First-principles data

Formula, Symmetry, Case, Method, Surface energy σ [J/m²]
strontium ruthenium oxide (SrRuO3), "C222_1, orthorhombic", "(110) slab, terminated by Sr over O", DFT (r2SCAN), 0.95
magnesium cadmium zinc telluride (Mg2CdZn2Te5), "I-4m2, tetragonal", "(100) slab, terminated by Mg2CdZn2Te5 over Mg2CdZn2Te5", r2SCAN+rVV10, 0.43